Calculations on calcium manganese plutonium oxide (CaMn$_2$PuO$_6$) (R3) with HSE06 yield a theoretical spin-resolved band gap (one channel) of 5.01 eV.
Calculations on sodium platinum sulfide (Na$_2$PtS$_3$) (C2/m) with r²SCAN+SOC yield a spin splitting ΔE$_{VB}$ of 0.00 meV, a valence-band spin-splitting coefficient α of 0.00 eV Å, a conduction band spin-splitting energy of 0.00 meV and a spin-splitting parameter α of the conduction band of 0.00 eV Å.
Calculations on the Y-Pd-Ag-In compound Y$_3$Pd$_2$AgIn$_3$ (P-62m) with r2SCAN yield an In 5s orbital occupancy per atom of 1.2, a centroid of the occupied In 5s PDOS (E$_F$ = 0) of -5.80 eV, an In 5p orbital occupancy per atom of 2.4 and a centroid of the occupied In 5p PDOS (E$_F$ = 0) of -2.29 eV.
Calculations on sodium chromium iridium sulfide (Na$_2$CrIr$_2$S$_6$) (C2/m) with r2SCAN yield an average partial charge on sodium by Bader partitioning of 0.86 e, an average partial charge on chromium by Bader partitioning of 1.39 e, an average partial charge on iridium by Bader partitioning of 0.66 e and an average partial charge on sulfur by Bader partitioning of -0.74 e.
Calculations on La$_3$PuO$_4$Cl$_4$ (Pmm2) with HSE06 yield a theoretical smallest direct gap of 3.27 eV.
With r2SCAN, we obtain for BaLaCuCmO5 (Cmmm) a m$_e$* along c of 3.0 m0, an electron effective mass along the a axis of 33 m0 and an electron effective mass m$_e$* along the b direction of 34 m0.
Calculations on hafnium aluminum silicide (HfAlSi) (Cmcm) with r2SCAN yield a DOS(E$_F$) of 0.43 per eV per atom.
Calculations on the V-Rh-Pd compound VRhPd$_2$ (Pmmn) with r2SCAN yield an average Bader volume of V of 9.6 Å3, an average Bader volume of Rh of 15.7 Å3 and an average Bader volume of Pd of 15.5 Å3.
With r2SCAN, we obtain for gadolinium manganese nitride (Gd$_2$MnN$_3$) (Immm) a Mn–N nearest-neighbor distance of 1.89 Å and a Gd–N nearest-neighbor distance of 2.35 Å.
With r²SCAN+U, we obtain for calcium iron tantalum oxide (Ca$_2$FeTaO$_6$) (P2$_1$/m) a modulus of rigidity of 94.5 GPa, a modulus of elasticity in tension of 240 GPa, a Poisson's ratio σ of 0.27, a theoretical density of 5.84 g/cm^3, a hydrostatic bulk modulus of 173 GPa and a Ranganathan–Ostoja-Starzewski anisotropy index of 0.08.
Calculations on actinium vanadium nitride (Ac$_3$VN$_5$) (I4/mcm) with r2SCAN yield a magnetic moment of 0.11 μB/atom.
Calculations on the Sc-Cu-Ga compound ScCu$_5$Ga$_7$ (Imm2) with r2SCAN yield an interband part of Im ε(ω) at a photon energy of 0.5 eV of 92, an interband part of Im ε(ω) at a photon energy of 0.75 eV of 45, an interband part of Im ε(ω) at a photon energy of 1 eV of 36, an interband part of Im ε(ω) at a photon energy of 1.25 eV of 35, an interband part of Im ε(ω) at a photon energy of 1.5 eV of 39 and an interband part of Im ε(ω) at a photon energy of 2 eV of 36.
With r2SCAN, we obtain for Sc$_4$C$_2$BiAs (P-6m2) an electronic density of states N(E$_F$) with SO coupling of 0.27 per eV per atom.
With r2SCAN, we obtain for Sr2Ni5Ga4 (Fmmm) a Ni 3d orbital occupancy per atom of 8.9, a centroid of the occupied Ni 3d PDOS (E$_F$ = 0) of -1.83 eV, a Ga 4s orbital occupancy per atom of 1.4, a centroid of the occupied Ga 4s PDOS (E$_F$ = 0) of -6.68 eV, a Ga 4p orbital occupancy per atom of 2.5 and a centroid of the occupied Ga 4p PDOS (E$_F$ = 0) of -2.91 eV.
Calculations on the Pd-Pt-Zn compound Pd$_3$Pt$_2$Zn$_3$ (Immm) with r2SCAN yield a small-sphere absorption in water over the 400–700 nm range of 18 μm²/μm³ and a small-sphere absorption in water over the 700–1350 nm range of 5.2 μm²/μm³.
Calculations on the Tb-Pd-Ga compound TbPdGa$_2$ (Cmcm) with r2SCAN yield an elastic stiffness constant C$_{44}$ of 60.8 GPa, an elastic stiffness constant C$_{55}$ of 80.6 GPa and an elastic stiffness constant C$_{66}$ of 42.1 GPa.